Computed values

[r2SCAN+U] K6FeF12 [R-3]: energy separation to the opposite-spin conduction band minimum = 3.43 eV, effective hole mass = 48 m0